Crystal & Symmetry & Method & ε1 at 633 nm & Imaginary part of the relative permittivity at 633 nm \\
\hline
Hf2P4ScY & P2/m & r2SCAN & 5.0 & 7.2 \\
Ho2Si4Ti3 & P41212 & r2SCAN & 4.8 & 17 \\
Al3PdRu2 & Cmmm & r2SCAN & 4.1 & 18 \\
Ga3In3Sn & R-3 & r2SCAN & -43 & 26 \\
Zr5Ge2Si2 & Cmce & r2SCAN & 3.3 & 17 \\
OSc2Sn2Y2 & I4/mmm & r2SCAN & 8.2 & 17 \\
Ag2CuPd5 & I4/mmm & r2SCAN & -10 & 15 \\
Al3Ba2Ga2Sr & P63/mmc & r2SCAN & 0.85 & 21 \\
SrNi2In9 & P6/mmm & r2SCAN & -16 & 25 \\
Ba2CuPdSb2 & P-6m2 & r²SCAN+rVV10 & 5.1 & 10 \\
Ni2TaTe3 & P21/m & r²SCAN+rVV10 & 9.0 & 15 \\
TaRu3 & Imm2 & r2SCAN & -0.34 & 44 \\
CuPd9Ti2 & P4/mmm & r2SCAN & -4.7 & 37 \\
La2RhCu & Amm2 & r2SCAN & -3.2 & 20 \\
AgCu4Y5 & P4/mmm & r2SCAN & -3.3 & 5.8 \\
Ba2Ga5Ge3 & Ibam & r2SCAN & 7.6 & 19 \\
Al2Au6Cu & Fmmm & r2SCAN & -17 & 11 \\
SnYZn2 & P4/mmm & r2SCAN & -7.8 & 32 \\
Ba2CaPd4Sn3 & P-4m2 & r2SCAN & -4.7 & 9.2 \\
Mg3Ni2Pd & P4/mmm & r2SCAN & -7.9 & 11 \\
Zr2MnAl & P4/mmm & r2SCAN & -8.8 & 20 \\
Mg3In11 & Immm & r2SCAN & -36 & 22 \\
BIrNY & P4/nmm & r2SCAN & 2.2 & 9.1 \\
CuMg3Si2 & Pnma & r2SCAN & -4.7 & 24 \\
Zr2Pd4Zn3 & C2/m & r2SCAN & -0.31 & 19 \\
AgNi5Zn6 & Cmmm & r2SCAN & -7.0 & 13 \\
GeSiTi & Fdd2 & r2SCAN & 7.0 & 21 \\
In4Mg2Sr & I4/mmm & r2SCAN & -15 & 27 \\
TiZr3 & Pmmn & r2SCAN & -1.7 & 31 \\
MoPtV2 & P4/mmm & r2SCAN & 6.4 & 35 \\
TbCoSi2 & Cmcm & r2SCAN & 1.7 & 11 \\
In3IrRh2 & Cmmm & r2SCAN & 0.07 & 17 \\